First-principles data

According to r²SCAN, a Zn atom (neighbours O at 1.96, 1.99, 2.12 and 2.43 Å; H at 1.62 Å; nearest metal Ga at 2.78 Å; 1.62 Å from the defect) at an O vacancy with one H 2.1 Å away (charge -1; as H on metal; the missing O was bonded to 1 Ga and 2 Zn; the metals nearest to the vacant site are Zn at 1.4 Å, Ga at 1.6 Å, Zn at 2.8 Å, Zn at 3.4 Å and Zn at 3.6 Å) in amorphous InGaZnO$_{4}$ (a-InGaZnO$_{4}$) (remark: not checked against measurements; a learned potential made the glass; metals trap two of the electrons, and in HSE06 such forms are almost never as stable as charge +1; without the cell's charged background, about 0.2 eV higher per unit of positive charge; with the core hole its sign may differ) has an initial-state Zn 1s binding-energy shift (relative to its element's mean in the defect-free film) of -0.11 eV and an initial-state Zn 1s binding-energy shift (relative to the same atom without the defect) of 0.00 eV.
According to r²SCAN, a Zn atom (bonded to 5 O; 3.75 Å from the defect) at an O vacancy (charge +2; the missing O was bonded to 3 Ga and 1 Zn; nearest metals Ga at 2.4 Å, Ga at 2.4 Å, Ga at 2.5 Å, Zn at 2.7 Å and Zn at 3.0 Å) in amorphous Ga-Zn oxide (Ga:Zn = 2:1) (remark: not checked against measurements; a learned potential made the glass; includes a lasting rearrangement of the glass; without the cell's charged background, about 0.2 eV higher per unit of positive charge; with the core hole its sign may differ) has an initial-state Zn 1s binding-energy shift (relative to its element's mean in the defect-free film) of 0.05 eV and an initial-state Zn 1s binding-energy shift (relative to the same atom without the defect) of 0.17 eV.
According to r²SCAN, a Zn atom (bonded to 5 O; 3.23 Å from the defect) at interstitial H (charge -1; as a hydroxyl; nearest metals Zn at 2.3 Å, Zn at 2.4 Å, Ga at 2.5 Å, Ga at 2.6 Å and Zn at 2.7 Å) in amorphous mixed oxide of indium, gallium and zinc in the atomic proportions 2:3:1 (remark: not checked against measurements; a learned potential made the glass; metals trap two of the electrons, and in HSE06 such forms are almost never as stable as charge +1; without the cell's charged background, about 0.2 eV higher per unit of positive charge; with the core hole its sign may differ) has an initial-state Zn 1s binding-energy shift (relative to its element's mean in the defect-free film) of 0.11 eV and an initial-state Zn 1s binding-energy shift (relative to the same atom without the defect) of -0.02 eV.
At the r²SCAN level, a Zn atom (bonded to 4 O; 3.95 Å from the defect) at an O vacancy holding one H (charge +1; as H on metal; the missing O was bonded to 1 In, 1 Ga and 2 Zn; nearest metals Ga at 1.8 Å, Zn at 2.2 Å, In at 2.5 Å, Zn at 2.9 Å and Ga at 3.2 Å) in amorphous mixed oxide of indium, gallium and zinc in the atomic proportions 1:1:2 (remark: not checked against measurements; a learned potential made the glass; without the cell's charged background, about 0.2 eV higher per unit of positive charge; with the core hole its sign may differ) shows an initial-state Zn 1s binding-energy shift (relative to its element's mean in the defect-free film) of -0.06 eV and an initial-state Zn 1s binding-energy shift (relative to the same atom without the defect) of -0.02 eV.
At the r²SCAN level, a Zn atom (bonded to 4 O; 3.91 Å from the defect) at an O vacancy holding two H (charge +2; as one H on metal and a hydroxyl; the missing O was bonded to 3 In; nearest metals In at 2.0 Å, In at 2.3 Å, In at 2.7 Å, Zn at 2.8 Å and In at 3.5 Å) in amorphous In-Zn oxide (In:Zn = 5:1) (remark: not checked against measurements; a learned potential made the glass; without the cell's charged background, about 0.2 eV higher per unit of positive charge; with the core hole its sign may differ) shows an initial-state Zn 1s binding-energy shift (relative to its element's mean in the defect-free film) of -0.33 eV and an initial-state Zn 1s binding-energy shift (relative to the same atom without the defect) of 0.12 eV.
According to r²SCAN, a Zn atom (neighbours O at 1.83, 1.85 and 1.94 Å; nearest metal Zn at 2.86 Å; 2.7 Å from the defect) at an O vacancy (charge +2; the missing O was bonded to 1 Ga and 3 Zn; nearest metals Zn at 2.3 Å, Zn at 2.4 Å, Zn at 2.7 Å, Ga at 3.0 Å and Ga at 3.5 Å) in amorphous Ga-Zn oxide (Ga:Zn = 1:2) (remark: not checked against measurements; a learned potential made the glass; without the cell's charged background, about 0.2 eV higher per unit of positive charge; with the core hole its sign may differ) has an initial-state Zn 1s binding-energy shift (relative to its element's mean in the defect-free film) of 1.00 eV and an initial-state Zn 1s binding-energy shift (relative to the same atom without the defect) of 0.71 eV.
At the r²SCAN level, a Zn atom (bonded to 4 O; 3.26 Å from the defect) at an O vacancy holding one H (charge +1; as H on metal; the missing O was bonded to 1 Ga and 3 Zn; nearest metals Zn at 2.0 Å, Zn at 2.2 Å, Ga at 2.3 Å, Zn at 2.7 Å and Zn at 3.3 Å) in amorphous mixed oxide of indium, gallium and zinc in the atomic proportions 2:1:2 (remark: not checked against measurements; a learned potential made the glass; without the cell's charged background, about 0.2 eV higher per unit of positive charge; with the core hole its sign may differ) shows an initial-state Zn 1s binding-energy shift (relative to its element's mean in the defect-free film) of 0.14 eV and an initial-state Zn 1s binding-energy shift (relative to the same atom without the defect) of 0.29 eV.
According to r²SCAN, a Zn atom (bonded to 4 O; 3.49 Å from the defect) at an O vacancy holding two H (charge +2; as one H on metal and a hydroxyl; the missing O was bonded to 4 Zn; nearest metals Zn at 1.9 Å, Zn at 2.0 Å, Zn at 2.4 Å, Zn at 2.7 Å and Zn at 3.5 Å) in amorphous Ga-Zn oxide (Ga:Zn = 1:5) (remark: not checked against measurements; a learned potential made the glass; without the cell's charged background, about 0.2 eV higher per unit of positive charge; with the core hole its sign may differ) has an initial-state Zn 1s binding-energy shift (relative to its element's mean in the defect-free film) of -0.27 eV and an initial-state Zn 1s binding-energy shift (relative to the same atom without the defect) of 0.09 eV.
At the r²SCAN level, a Zn atom (bonded to 4 O; 3.37 Å from the defect) at interstitial H (charge -1; as a hydroxyl; nearest metals Zn at 2.6 Å, In at 2.7 Å, Ga at 2.8 Å, Zn at 2.8 Å and In at 2.8 Å) in amorphous mixed oxide of indium, gallium and zinc in the atomic proportions 5:1:6 (remark: not checked against measurements; a learned potential made the glass; it may ionize in a larger cell; metals trap two of the electrons, and in HSE06 such forms are almost never as stable as charge +1; without the cell's charged background, about 0.2 eV higher per unit of positive charge; with the core hole its sign may differ) shows an initial-state Zn 1s binding-energy shift (relative to its element's mean in the defect-free film) of -0.16 eV and an initial-state Zn 1s binding-energy shift (relative to the same atom without the defect) of 0.05 eV.
At the r²SCAN level, a Zn atom (bonded to 5 O; 3.84 Å from the defect) at an O vacancy (charge 0; the missing O was bonded to 3 In and 1 Ga; nearest metals Ga at 1.7 Å, In at 1.9 Å, In at 2.4 Å, In at 2.9 Å and In at 3.5 Å) in amorphous mixed oxide of indium, gallium and zinc in the atomic proportions 10:1:1 (remark: not checked against measurements; a learned potential made the glass; with the core hole its sign may differ) shows an initial-state Zn 1s binding-energy shift (relative to its element's mean in the defect-free film) of 0.14 eV and an initial-state Zn 1s binding-energy shift (relative to the same atom without the defect) of 0.02 eV.
According to r²SCAN, a Zn atom (neighbours O at 1.87, 1.94, 1.98 and 2.01 Å; nearest metal In at 3.05 Å; 2.19 Å from the defect) at an O vacancy (charge +2; the missing O was bonded to 2 In, 1 Ga and 1 Zn; nearest metals Zn at 2.2 Å, Ga at 2.3 Å, In at 2.5 Å, In at 2.5 Å and Ga at 3.2 Å) in amorphous mixed oxide of indium, gallium and zinc in the atomic proportions 4:1:1 (remark: not checked against measurements; a learned potential made the glass; includes a lasting rearrangement of the glass; without the cell's charged background, about 0.2 eV higher per unit of positive charge; with the core hole its sign may differ) has an initial-state Zn 1s binding-energy shift (relative to its element's mean in the defect-free film) of 0.06 eV and an initial-state Zn 1s binding-energy shift (relative to the same atom without the defect) of -0.45 eV.
According to r²SCAN, a Zn atom (bonded to 6 O; 3.81 Å from the defect) at an O vacancy (charge 0; the missing O was bonded to 1 In and 3 Zn; nearest metals In at 1.9 Å, Zn at 2.0 Å, Zn at 2.3 Å, Zn at 2.4 Å and In at 2.9 Å) in amorphous In-Zn oxide (In:Zn = 1:1) (remark: not checked against measurements; a learned potential made the glass; it may ionize in a larger cell; with the core hole its sign may differ) has an initial-state Zn 1s binding-energy shift (relative to its element's mean in the defect-free film) of -0.40 eV and an initial-state Zn 1s binding-energy shift (relative to the same atom without the defect) of 0.09 eV.
According to r²SCAN, a Zn atom (bonded to 5 O; 3.30 Å from the defect) at an O vacancy (charge +2; the missing O was bonded to 2 In and 1 Zn; nearest metals In at 2.3 Å, In at 2.5 Å, Zn at 2.8 Å, Ga at 2.9 Å and Ga at 3.0 Å) in amorphous mixed oxide of indium, gallium and zinc in the atomic proportions 2:1:3 (remark: not checked against measurements; a learned potential made the glass; without the cell's charged background, about 0.2 eV higher per unit of positive charge; with the core hole its sign may differ) has an initial-state Zn 1s binding-energy shift (relative to its element's mean in the defect-free film) of -0.10 eV and an initial-state Zn 1s binding-energy shift (relative to the same atom without the defect) of -0.12 eV.
At the r²SCAN level, a Zn atom (neighbours O at 1.94, 2.03, 2.08, 2.11 and 2.16 Å; nearest metal Zn at 2.68 Å; 2.79 Å from the defect) at interstitial H (charge +1; as a hydroxyl; nearest metals Zn at 2.2 Å, In at 2.5 Å, In at 2.7 Å, Zn at 2.8 Å and Zn at 2.9 Å) in a-InZnO (In:Zn = 1:2) (remark: not checked against measurements; a learned potential made the glass; without the cell's charged background, about 0.2 eV higher per unit of positive charge; with the core hole its sign may differ) shows an initial-state Zn 1s binding-energy shift (relative to its element's mean in the defect-free film) of -0.07 eV and an initial-state Zn 1s binding-energy shift (relative to the same atom without the defect) of -0.27 eV.
At the r²SCAN level, a Zn atom (bonded to 4 O; 3.98 Å from the defect) at an O vacancy (charge +2; the missing O was bonded to 1 In and 2 Ga; nearest metals In at 2.3 Å, Ga at 2.3 Å, Ga at 2.4 Å, In at 2.9 Å and In at 3.4 Å) in amorphous mixed oxide of indium, gallium and zinc in the atomic proportions 3:2:1 (remark: not checked against measurements; a learned potential made the glass; includes a lasting rearrangement of the glass; without the cell's charged background, about 0.2 eV higher per unit of positive charge; with the core hole its sign may differ) shows an initial-state Zn 1s binding-energy shift (relative to its element's mean in the defect-free film) of 0.35 eV and an initial-state Zn 1s binding-energy shift (relative to the same atom without the defect) of 0.15 eV.
At the r²SCAN level, a Zn atom (bonded to 4 O; 3.73 Å from the defect) at an O vacancy holding two H (charge +2; as one H on metal and a hydroxyl; the missing O was bonded to 2 In and 2 Zn; nearest metals Zn at 1.9 Å, Zn at 1.9 Å, In at 2.6 Å, In at 2.9 Å and Zn at 3.3 Å) in a-InZnO (In:Zn = 1:5) (remark: not checked against measurements; a learned potential made the glass; without the cell's charged background, about 0.2 eV higher per unit of positive charge; with the core hole its sign may differ) shows an initial-state Zn 1s binding-energy shift (relative to its element's mean in the defect-free film) of 0.18 eV and an initial-state Zn 1s binding-energy shift (relative to the same atom without the defect) of 0.31 eV.
At the r²SCAN level, a Zn atom (bonded to 4 O; 3.37 Å from the defect) at interstitial H (charge +1; as a hydroxyl; nearest metals Ga at 2.4 Å, Zn at 2.5 Å, In at 2.6 Å, In at 2.8 Å and Zn at 3.4 Å) in amorphous In-Ga-Zn oxide (In:Ga:Zn = 1:4:1) (remark: not checked against measurements; a learned potential made the glass; without the cell's charged background, about 0.2 eV higher per unit of positive charge; with the core hole its sign may differ) shows an initial-state Zn 1s binding-energy shift (relative to its element's mean in the defect-free film) of 0.41 eV and an initial-state Zn 1s binding-energy shift (relative to the same atom without the defect) of 0.13 eV.
According to r²SCAN, a Zn atom (neighbours O at 1.92, 1.94, 2.00 and 2.07 Å; nearest metal Zn at 2.95 Å) in a-InZnO (In:Zn = 2:1) (defect-free quenched configuration #3) (remark: not checked against measurements; a learned potential made the glass) has an initial-state Zn 1s binding-energy shift (relative to its element's mean in the defect-free film) of 0.05 eV.
According to r²SCAN, a Zn atom (bonded to 3 O; to 4 O without the defect; 3.70 Å from the defect) at an O vacancy (charge 0; the missing O was bonded to 2 Ga and 1 Zn; nearest metals Ga at 1.5 Å, Ga at 1.6 Å, Zn at 2.4 Å, Ga at 3.3 Å and Zn at 3.5 Å) in amorphous mixed oxide of indium, gallium and zinc in the atomic proportions 1:3:6 (remark: not checked against measurements; a learned potential made the glass; with the core hole its sign may differ) has an initial-state Zn 1s binding-energy shift (relative to its element's mean in the defect-free film) of 0.65 eV and an initial-state Zn 1s binding-energy shift (relative to the same atom without the defect) of 0.49 eV.